Simulation summary

ωB97X-D3(BJ) run on gas-phase insertion transition state [SiH₂I₂···SiHCl]‡ leading to SiH₂ISiHClI, along the singlet reaction coordinate finished: Si-I distance (breaking bond) = 2.55 Å, Si-I Mayer bond order (breaking bond) = 0.83, Si-Si distance (forming bond) = 2.54 Å, Si-Si Mayer bond order (forming bond) = 0.66, Si-I distance (forming bond) = 2.66 Å, Si-I Mayer bond order (forming bond) = 0.70
ωB97X-D3(BJ) run on TS for the homogeneous vapor-phase exchange of ligands that converts NbI₅ and SiH₂Cl₂ into NbHI₄ and SiHCl₂I, along the singlet reaction coordinate finished: Si-I distance (forming bond) = 2.60 Å, Si-I Mayer bond order (forming bond) = 0.76
ωB97X-D3(BJ) run on bimolecular gas-phase exchange SiH₂I₂ + SiCl(CH₃)₃ → SiH₂ClI + SiI(CH₃)₃ finished: Si-I distance (reacting bond in the first reactant) = 2.41 Å, Si-I Mayer bond order (reacting bond in the first reactant) = 1.18, Hirshfeld charge on the Si in the first reactant = 0.24 e, Si-Cl distance (reacting bond in the second reactant) = 2.08 Å, Si-Cl Mayer bond order (reacting bond in the second reactant) = 1.09, Hirshfeld charge on the Si in the second reactant = 0.39 e